| formula | symmetry | method | theoretical bandgap difference (lowest direct − fundamental, DD-RSH-CAM) [eV] |
|---|---|---|---|
| CdS2O6F2 | P-3 | DD-RSH-CAM with spin-orbit coupling | 0.84 |
| chalcopyrite magnesium germanium phosphide | - | DD-RSH-CAM with spin-orbit coupling | 0.00 |
| orthorhombic Sr2Si | Pnma | DD-RSH-CAM with spin-orbit coupling | 0.00 |
| tetragonal Zn2SiS4 | I-42m | DD-RSH-CAM with spin-orbit coupling | 0.28 |